Simulation summary

strontium platinum ruthenium oxide SrPtRuO6 in #149, for T = 300 K by r2SCAN → frequency at 50% cumulative lattice thermal conductivity 62 cm^-1, frequency at 90% cumulative lattice thermal conductivity 153 cm^-1